Computed values

w-AlN, nitrogen-site vacancy neighboring a scandium-on-aluminum substitution, charge -2, spin 1/2, about C1 symmetry, nucleus: Al with 4 N at 1.86 to 1.90 Å, 5.27 Å from the atom with the most spin / r2SCAN on HSE06 geometries / ²⁷Al quadrupolar coupling constant -2.65 MHz / spin density integrated over the atom's Voronoi cell 0.011 electrons
alpha-Al2O3, aluminum-site vacancy neighboring a calcium-on-aluminum substitution, charge -3, spin 1/2, about C1 symmetry, nucleus: Al with 6 O at 1.83 to 1.97 Å, part of the defect, 3.7 Å from the atom with the most spin / PBEsol on HSE06 geometries / ²⁷Al quadrupolar coupling constant -6.67 MHz / spin density integrated over the atom's Voronoi cell 0.000 electrons